First-principles data

PBEsol run on Sr6SiSn2(10-10) slab (P-62m), 7.5 Å film finished: vacuum work function = 2.7 eV